Compound, Space group, Case, Functional, Result
CdS, -, 2D sheet, DFT-PBEsol, mean nearest-neighbour distance 2.655 angstrom; separation of the outermost nuclei along the surface normal 3.006 angstrom; cell length a 3.725 angstrom; mean distance between the cadmium site and the 3 closest atoms 2.656 angstrom
InTe, #160, "+2.4% biaxial strain parallel to (0001), zero out-of-plane strain", PBE+D3(BJ), mean nearest-neighbour distance 2.839 angstrom; distance from tellurium to the closest atom in its first coordination shell 2.879 angstrom; d_max from Te to its first coordination shell 2.882 angstrom
Zr5MoN6, #187, lattice fixed to that of HfZr5N6, DFT (r2SCAN), mean nearest-neighbour distance 2.273 angstrom; mean distance between the molybdenum site and the 6 closest atoms 2.235 angstrom
Pb2MnCa, #139, lattice fixed to that of SrMnPb2, DFT-PBE, mean nearest-neighbour distance 3.112 angstrom; mean distance between the calcium site and the 12 closest atoms 3.576 angstrom
Hf2PbSrO6, #123, lattice fixed to that of SrPbTi2O6, DFT (r2SCAN), mean nearest-neighbour distance 2.121 angstrom; mean distance between the hafnium site and the 6 closest atoms 1.964 angstrom
RhAl2, #123, lattice fixed to that of Al2Cu, DFT (r2SCAN), mean nearest-neighbour distance 2.491 angstrom; mean distance between the rhodium site and the 8 closest atoms 2.491 angstrom
Li2PdIn, F-43m, on the lattice of Li2PdAl, DFT-PBEsol, mean nearest-neighbour distance 2.613 angstrom; mean distance between the indium site and the 8 closest atoms 2.613 angstrom
Ca2RbCsCl6, #123, lattice fixed to that of CsRbPb2Cl6, DFT-PBEsol, mean nearest-neighbour distance 3.032 angstrom; mean distance between the calcium site and the 6 closest atoms 2.803 angstrom
Al5InSb6, P31m, "+2% biaxial strain in the (0001) plane, other dimensions held", DFT (LDA), mean nearest-neighbour distance 2.693 angstrom; distance from antimony to the closest atom in its first coordination shell 2.676 angstrom; d_max from Sb to its first coordination shell 2.822 angstrom
γ-Fe2SiO4, Fd-3m, on the lattice of Pd2SiO4, DFT-PBEsol, mean nearest-neighbour distance 1.840 angstrom; mean distance between the iron site and the 6 closest atoms 2.202 angstrom
PtRu2, #12, [001]–[010] shear strain: +4.5%, DFT (r2SCAN), mean nearest-neighbour distance 2.604 angstrom; distance from platinum to the closest atom in its first coordination shell 2.663 angstrom; d_max from Pt to its first coordination shell 2.865 angstrom
TiSiC2, P3m1, "+1% uniaxial strain along [0001], other dimensions held", DFT-PBEsol, mean nearest-neighbour distance 1.919 angstrom; distance from carbon to the closest atom in its first coordination shell 1.887 angstrom; d_max from C to its first coordination shell 2.116 angstrom